NbW3 (Cmmm) was studied in GGA-PBEsol (remark: without LO-TO splitting), where its highest zone-center phonon equals 232 cm-1.
HfZr5Au2Ag (Fmm2) was studied in SevenNet-0 (machine-learned potential) (remark: without LO-TO splitting), where its highest zone-center phonon equals 189 cm-1.